First-principles data

Task: estimate the PBE result for ordered Mg0.125Zn0.875S [P3m1].
Answer: average volume per atom 21 Å³ per atom

Q: What does PBE give for TiCoPtAl [Pmmm]?
A: The average volume per atom is 14 Å³ per atom.

Q: What does PBE give for Mg2Cd4ZnSe7 [R3m] (+3% uniaxial strain along [0001], other dimensions held)?
A: The theoretical band-gap energy is 1.0 eV.

Q: What does PBEsol give for Ga3NP2 [P3m1]?
A: The E_form is -0.3 eV/atom.